Computed values

[r2SCAN on r2SCAN+rVV10 geometries] AlN(0001) slab with a mixed top termination of 75% Al–NH2 and 25% Al–NH3, F atom (no bond to the surface; accepting 2 H bonds from N) of reacted ClF3 (split into ClF2 (with no bond to the surface) and F (on H)), adsorbed at an areal density of 1.00/nm² (remark: the slab has an unscreened polarization field; other products may be lower): net Bader charge of the fluorine atom in the ground state = -0.67 e, Bader charge on F in the core-hole state, including the charge of the hole = 0.00 e, Bader electrons gained by the adsorbate upon core-hole creation (overestimates the charge transfer) = 0.12